According to r²SCAN, CaAu₂Zn (Cmcm) has an E_f of -0.63 eV per atom. At the PBE against the same structure level, HP-Bi2O3 (P31c) (compare: structure) shows a ΔE_PBE relative to the trial's reported lower-energy structure of 44 meV/atom. At the r²SCAN level, Sr₂NbMoO₆ (P4/mcc) shows an E_f of -2.91 eV per atom. According to r²SCAN, TlLu₃Sc₄O₁₂ (Pm) has a ρ_calc of 7.60 g/cm^3, an energy relative to the most stable decomposition products of 41 meV/atom and a cohesive energy of the solid of 6.70 eV per atom. At the r²SCAN level, YAsSe (Pnma) shows an E_f of -1.66 eV per atom. According to HSE06, KNaAu₂S₄ (C2/m) has an E_f of -0.56 eV per atom. At the r²SCAN level, Na₂WF₆ (I4/mmm) shows a ρ_calc of 4.49 g/cm^3 and a cohesive energy of the solid of 4.38 eV per atom. At the r²SCAN level, Mn₆SiBC₂ (Pmma) shows an E_f of -0.18 eV per atom. At the r²SCAN level, LiLa₂AsO₆ (C2/m) shows an E_f of -2.85 eV per atom. According to r2SCAN+D4, Si3(NH3)Cl11N (P3) has a mean atomic volume of 32.0 Å3/atom. At the r2SCAN+U level, CsMnO2 (P41212) shows a ρ_calc of 4.75 g/cm^3, an energy relative to the most stable decomposition products of 118 meV/atom and a DOS(E_F) of 0.19 per eV per atom. At the HSEsol level, WC-type zirconium monosulfide (P6̄m2) shows an E_f of -1.95 eV per atom.